compound; space group; method; heat of formation [eV per atom]
ordered In0.5Ga0.5Te; #186; HSEsol; -0.41